{"formula": "α-manganese monosulfide", "sg": "Fm-3m", "xc": "r²SCAN+rVV10", "hole mass in the heaviest direction [mₑ]": 0.43, "holes' distance to the next band at their edge [eV]": 0.00, "electrons' least distance to the next band, among the states near their edge [eV]": 0.90, "holes' least distance to the next band, among the states near their edge [eV]": 0.00}
{"formula": "CaSnP2", "sg": "I-42d", "xc": "r²SCAN", "hole mass in the heaviest direction [mₑ]": 1.21, "holes' distance to the next band at their edge [eV]": 0.77, "electrons' least distance to the next band, among the states near their edge [eV]": 0.00, "holes' least distance to the next band, among the states near their edge [eV]": 0.68, "mean mass of the heavier carrier [mₑ]": 0.88}
{"formula": "InGaS3", "sg": "R3m", "xc": "r²SCAN", "hole mass in the heaviest direction [mₑ]": 14.97, "holes' distance to the next band at their edge [eV]": 0.23, "electrons' least distance to the next band, among the states near their edge [eV]": 2.12, "holes' least distance to the next band, among the states near their edge [eV]": 0.00, "mean hole mass within the layers in r2SCAN [mₑ]": 1.17}
{"formula": "C10H8 (naphthalene)", "sg": "P21/c", "xc": "r²SCAN+rVV10", "hole mass in the heaviest direction [mₑ]": 16.02, "holes' distance to the next band at their edge [eV]": 0.00, "electrons' least distance to the next band, among the states near their edge [eV]": 0.09, "holes' least distance to the next band, among the states near their edge [eV]": 0.00, "distance from the electrons' edge to the other spin's [eV]": 0.00, "distance from the holes' edge to the other spin's [eV]": 0.00}
{"formula": "thortveitite-type dicalcium diarsenate", "sg": "C2/m", "xc": "r²SCAN", "hole mass in the heaviest direction [mₑ]": 4.20, "holes' distance to the next band at their edge [eV]": 0.15, "electrons' least distance to the next band, among the states near their edge [eV]": 2.65, "holes' least distance to the next band, among the states near their edge [eV]": 0.04, "distance from the electrons' edge to the other spin's [eV]": 0.00, "distance from the holes' edge to the other spin's [eV]": 0.00}
{"formula": "tetragonal lanthanum iron oxyarsenide", "xc": "r²SCAN", "hole mass in the heaviest direction [mₑ]": 44.97, "holes' distance to the next band at their edge [eV]": 0.77, "electrons' least distance to the next band, among the states near their edge [eV]": 0.13, "holes' least distance to the next band, among the states near their edge [eV]": 0.63}
{"formula": "KInO2", "sg": "R-3m", "xc": "r²SCAN", "hole mass in the heaviest direction [mₑ]": 5.65, "holes' distance to the next band at their edge [eV]": 0.14, "electrons' least distance to the next band, among the states near their edge [eV]": 3.68, "holes' least distance to the next band, among the states near their edge [eV]": 0.00, "distance from the electrons' edge to the other spin's [eV]": 0.00, "distance from the holes' edge to the other spin's [eV]": 0.00}
{"formula": "KMgSb", "sg": "P4/nmm", "xc": "a calculation of effective masses (r²SCAN on HSE06's structure, without spin-orbit coupling)", "remark": "or more", "hole mass in the heaviest direction [mₑ]": 50}
{"formula": "BaSr4Au2O8", "sg": "I4/mmm", "xc": "r²SCAN", "hole mass in the heaviest direction [mₑ]": 3.49, "holes' distance to the next band at their edge [eV]": 0.22, "electrons' least distance to the next band, among the states near their edge [eV]": 1.28, "holes' least distance to the next band, among the states near their edge [eV]": 0.12}
{"formula": "SrMg2N2", "sg": "P63/mmc", "xc": "r²SCAN+rVV10", "hole mass in the heaviest direction [mₑ]": 4.47, "holes' distance to the next band at their edge [eV]": 0.19, "electrons' least distance to the next band, among the states near their edge [eV]": 1.51, "holes' least distance to the next band, among the states near their edge [eV]": 0.10, "distance from the electrons' edge to the other spin's [eV]": 0.00, "distance from the holes' edge to the other spin's [eV]": 0.00}
{"formula": "AuI (aurous iodide)", "sg": "I41/amd", "xc": "r²SCAN+D4", "hole mass in the heaviest direction [mₑ]": 0.83, "density-of-states mass of the holes [mₑ]": 1.29, "holes' distance to the next band at their edge [eV]": 0.00, "holes' least distance to the next band, among the states near their edge [eV]": 0.00}
{"formula": "AuCrGeS4", "sg": "P2/m", "xc": "r²SCAN", "hole mass in the heaviest direction [mₑ]": 5.76, "holes' distance to the next band at their edge [eV]": 0.37, "electrons' least distance to the next band, among the states near their edge [eV]": 0.39, "holes' least distance to the next band, among the states near their edge [eV]": 0.29}
{"formula": "3R-molybdenum(IV) telluride", "sg": "R3m", "xc": "r²SCAN", "hole mass in the heaviest direction [mₑ]": 2.24, "holes' distance to the next band at their edge [eV]": 1.09, "electrons' least distance to the next band, among the states near their edge [eV]": 0.70, "holes' least distance to the next band, among the states near their edge [eV]": 1.00, "mean hole mass within the layers in r2SCAN [mₑ]": 1.23}
{"formula": "Sb2(AsO4)(PO4)", "sg": "P21/m", "xc": "r²SCAN", "hole mass in the heaviest direction [mₑ]": 21.62, "holes' distance to the next band at their edge [eV]": 0.02, "electrons' least distance to the next band, among the states near their edge [eV]": 0.00, "holes' least distance to the next band, among the states near their edge [eV]": 0.00, "distance from the electrons' edge to the other spin's [eV]": 0.00, "distance from the holes' edge to the other spin's [eV]": 0.00}
{"formula": "LiCdSb", "sg": "Pnma", "xc": "r²SCAN+rVV10", "hole mass in the heaviest direction [mₑ]": 0.68, "holes' distance to the next band at their edge [eV]": 0.08, "electrons' least distance to the next band, among the states near their edge [eV]": 0.58, "holes' least distance to the next band, among the states near their edge [eV]": 0.00, "mean mass of the heavier carrier [mₑ]": 0.38, "contrast between the electrons' and the holes' directions": 27.7}
{"formula": "LiBaAs", "sg": "P-6m2", "xc": "r²SCAN+rVV10", "hole mass in the heaviest direction [mₑ]": 1.48, "holes' distance to the next band at their edge [eV]": 0.51, "electrons' least distance to the next band, among the states near their edge [eV]": 1.62, "holes' least distance to the next band, among the states near their edge [eV]": 0.41, "mean mass of the heavier carrier [mₑ]": 0.28, "contrast between the electrons' and the holes' directions": 1.7}
{"formula": "TlAgI2", "sg": "I4/mcm", "xc": "r²SCAN+rVV10", "hole mass in the heaviest direction [mₑ]": 1.03, "holes' distance to the next band at their edge [eV]": 0.44, "electrons' least distance to the next band, among the states near their edge [eV]": 1.21, "holes' least distance to the next band, among the states near their edge [eV]": 0.31, "mean mass of the heavier carrier [mₑ]": 0.84}
{"formula": "K2O2 (dipotassium peroxide)", "sg": "Immm", "xc": "r²SCAN", "hole mass in the heaviest direction [mₑ]": 8.49, "holes' distance to the next band at their edge [eV]": 0.34, "electrons' least distance to the next band, among the states near their edge [eV]": 2.04, "holes' least distance to the next band, among the states near their edge [eV]": 0.02}
{"formula": "AuAlSe2", "sg": "Ibam", "xc": "r²SCAN+D4", "hole mass in the heaviest direction [mₑ]": 0.86, "density-of-states mass of the holes [mₑ]": 0.42, "holes' distance to the next band at their edge [eV]": 1.88, "holes' least distance to the next band, among the states near their edge [eV]": 1.76}
{"formula": "PbAl2S4", "sg": "Cccm", "xc": "r²SCAN", "hole mass in the heaviest direction [mₑ]": 2.35, "holes' distance to the next band at their edge [eV]": 0.17, "electrons' least distance to the next band, among the states near their edge [eV]": 0.25, "holes' least distance to the next band, among the states near their edge [eV]": 0.08}
{"formula": "MoSBr", "sg": "F-43m", "xc": "r²SCAN+rVV10", "hole mass in the heaviest direction [mₑ]": 12.809, "holes' distance to the next band at their edge [eV]": 0.00, "limited density-of-states mass of the electrons [mₑ]": 1.58}
{"formula": "FeGaAs2", "sg": "I-42d", "xc": "r²SCAN", "hole mass in the heaviest direction [mₑ]": 13.4, "holes' distance to the next band at their edge [eV]": 0.67, "electrons' least distance to the next band, among the states near their edge [eV]": 0.07, "holes' least distance to the next band, among the states near their edge [eV]": 0.17}
{"formula": "Sr2AlSbO6", "sg": "P4/mmm", "xc": "a calculation of effective masses (r²SCAN on HSE06's structure, without spin-orbit coupling)", "remark": "or more", "hole mass in the heaviest direction [mₑ]": 50}
{"formula": "MnGe3Te4", "sg": "R3m", "xc": "r²SCAN+rVV10", "hole mass in the heaviest direction [mₑ]": 0.25, "holes' distance to the next band at their edge [eV]": 0.00, "electrons' least distance to the next band, among the states near their edge [eV]": 0.00, "holes' least distance to the next band, among the states near their edge [eV]": 0.00}